Hf2Zr2P3O (Cmmm) by MACE-MPA-0 (machine-learned potential) -> energy of mixing from Zr4P3O and Hf4P3O in the Cmmm structure -17.02 meV/atom